Computed values

Cu diffusion along the Σ11 (113)[1-10] symmetric tilt grain boundary in fcc Al was studied in RPBE (remark: the same calculation in r2SCAN missed its lab check), where its ΔE$_{seg}$ (reference: most stable solute site in bulk Al, negative = segregation favored) equals -0.05 eV.